First-principles data

## amorphous SiO₂ surface bearing 1.4 free OH groups per square nanometer, etch step (*O)SiF3 + HF(g) + NH3(g) → *OH + NH3(g) + SiF4(g) (HF breaking the last Si-O back bond, with NH3 as the proton's relay; once the site has reacted with 2 HF), at the Si that starts bonded to F at 1.56, F at 1.57, F at 1.58 and O at 1.59 Å, whose 1.59 Å bond breaks, 1.45 nm² cell
HSE06-D3(BJ)//r²SCAN+rVV10 with a CCSD(T) cluster correction results
remark: not checked against measurements; one patch of a glass that a learned potential made; one site of one small amorphous model; the surface is metastable, as it has a lower form
energy of co-adsorption of both molecules prior to reaction (exothermic negative): -1.29 eV
E(separated products) − E(separated reactants): 0.09 eV

## (101̄0) face of beta-Si₃N₄ carrying 4.5 NH₂ and 4.5 NH groups per square nanometer, etch step (*N)SiF3 + HF(g) + H2O(g) → *NH + H2O(g) + SiF4(g) (HF breaking the last Si-N back bond, with H2O as the proton's relay; once the site has reacted with 2 HF; the site also has a dative bond to *NH2), 1.32 nm² cell
rev-vdW-DF2//r²SCAN+rVV10 results
remark: not checked against measurements
energy of co-adsorption of both molecules prior to reaction (exothermic negative): -1.48 eV
E(separated products) − E(separated reactants): -0.38 eV
ΔE (separated reactants → adsorbed products): -1.80 eV
desorption energy E_des of both gas-phase products: 1.43 eV